Calculated properties

HCHO/NiAl(100) (Al-terminated) / detailed balance with unit sticking on RPBE//rev-vdW-DF2 (remark: the same calculation in rev-vdW-DF2 missed its lab check on binding energies) / log10 of the desorption rate constant in s⁻¹ (200 °C) -3.5 / log10 of the desorption rate constant in s⁻¹ (300 °C) 0.1 / log10 of the desorption rate constant in s⁻¹ (400 °C) 2.6
SiH2F2 adsorbed on Ti5Si3(0001) exposing both Si and Ti atoms / detailed balance with unit sticking on r2SCAN+rVV10//rev-vdW-DF2 (remark: the same calculation in rev-vdW-DF2 missed its lab check on binding energies; run without spin, with rev-vdW-DF2's change with spin added; the program warned about an electronic state) / log10 of the desorption rate constant in s⁻¹ (200 °C) -9.4 / log10 of the desorption rate constant in s⁻¹ (300 °C) -4.8 / log10 of the desorption rate constant in s⁻¹ (400 °C) -1.5
HI on the (111) surface of platinum / detailed balance with unit sticking on rev-vdW-DF2 (remark: this method missed its lab check on binding energies; some starts fell apart, so it may be short-lived) / log10 of the desorption rate constant in s⁻¹ (200 °C) 7.3 / log10 of the desorption rate constant in s⁻¹ (300 °C) 8.5 / log10 of the desorption rate constant in s⁻¹ (400 °C) 9.3
adsorbed SiHI3 on Si–Ti-terminated C54-TiSi2(131) (lattice constants ordered a < b < c) / detailed balance with unit sticking on r2SCAN+rVV10//rev-vdW-DF2 (remark: the same calculation in rev-vdW-DF2 missed its lab check on binding energies; some starts fell apart, so it may be short-lived) / log10 of the desorption rate constant in s⁻¹ (200 °C) -12.6 / log10 of the desorption rate constant in s⁻¹ (300 °C) -7.5 / log10 of the desorption rate constant in s⁻¹ (400 °C) -4.0
HCl adsorbed on RuAl(110) exposing both Al and Ru atoms / detailed balance with unit sticking on optB88-vdW//rev-vdW-DF2 (remark: the same calculation in rev-vdW-DF2 missed its lab check on binding energies) / log10 of the desorption rate constant in s⁻¹ (200 °C) 10.3 / log10 of the desorption rate constant in s⁻¹ (300 °C) 11.0 / log10 of the desorption rate constant in s⁻¹ (400 °C) 11.4
AlBr2I adsorbed on Al-terminated D023-ZrAl3(110) / detailed balance with unit sticking on optB88-vdW//rev-vdW-DF2 (remark: the same calculation in rev-vdW-DF2 missed its lab check on binding energies) / log10 of the desorption rate constant in s⁻¹ (200 °C) -7.9 / log10 of the desorption rate constant in s⁻¹ (300 °C) -3.5 / log10 of the desorption rate constant in s⁻¹ (400 °C) -0.5
Al(CH3)2Cl on the (100) surface of rhodium / detailed balance with unit sticking on optB88-vdW//rev-vdW-DF2 (remark: the same calculation in rev-vdW-DF2 missed its lab check on binding energies; some starts fell apart, so it may be short-lived) / log10 of the desorption rate constant in s⁻¹ (200 °C) -4.3 / log10 of the desorption rate constant in s⁻¹ (300 °C) -0.4 / log10 of the desorption rate constant in s⁻¹ (400 °C) 2.3
Al(N(CH3)2)3 adsorbed on Al/Cu-terminated θ-CuAl2(101) / detailed balance with unit sticking on optB88-vdW//rev-vdW-DF2 (remark: the same calculation in rev-vdW-DF2 missed its lab check on binding energies) / log10 of the desorption rate constant in s⁻¹ (200 °C) -7.0 / log10 of the desorption rate constant in s⁻¹ (300 °C) -2.5 / log10 of the desorption rate constant in s⁻¹ (400 °C) 0.6
SiH3CH3 adsorbed on CoSi2(110) exposing both Co and Si atoms / detailed balance with unit sticking on r2SCAN+rVV10//rev-vdW-DF2 (remark: the same calculation in rev-vdW-DF2 missed its lab check on binding energies; some starts fell apart, so it may be short-lived) / log10 of the desorption rate constant in s⁻¹ (200 °C) 11.2 / log10 of the desorption rate constant in s⁻¹ (300 °C) 11.7 / log10 of the desorption rate constant in s⁻¹ (400 °C) 12.0
SiH2Br2 adsorbed on Sc/Si-terminated ScSi(010) (axes c < a < b) / detailed balance with unit sticking on rev-vdW-DF2 (remark: this method missed its lab check on binding energies; an adsorbate has partly split; some starts fell apart, so it may be short-lived) / log10 of the desorption rate constant in s⁻¹ (200 °C) -17.2 / log10 of the desorption rate constant in s⁻¹ (300 °C) -11.5 / log10 of the desorption rate constant in s⁻¹ (400 °C) -7.4
CH3CH(CH3)NCCH2 on a NiSi(010) surface terminated by both Ni and Si atoms (indexed with b < a < c) / detailed balance with unit sticking on rev-vdW-DF2 (remark: this method missed its lab check on binding energies) / log10 of the desorption rate constant in s⁻¹ (200 °C) -10.9 / log10 of the desorption rate constant in s⁻¹ (300 °C) -5.6 / log10 of the desorption rate constant in s⁻¹ (400 °C) -2.0
Al(N(CH3)2)2I adsorbed on Al/Cu-terminated η2-CuAl(001) (axes b < c < a) / detailed balance with unit sticking on optB88-vdW//rev-vdW-DF2 (remark: the same calculation in rev-vdW-DF2 missed its lab check on binding energies) / log10 of the desorption rate constant in s⁻¹ (200 °C) -15.3 / log10 of the desorption rate constant in s⁻¹ (300 °C) -9.1 / log10 of the desorption rate constant in s⁻¹ (400 °C) -4.8
SiH3CH3(ads) on hex. MoSi2(10-11) (Si-term.) / detailed balance with unit sticking on r2SCAN+rVV10//rev-vdW-DF2 (remark: the same calculation in rev-vdW-DF2 missed its lab check on binding energies) / log10 of the desorption rate constant in s⁻¹ (200 °C) 11.8 / log10 of the desorption rate constant in s⁻¹ (300 °C) 12.2 / log10 of the desorption rate constant in s⁻¹ (400 °C) 12.5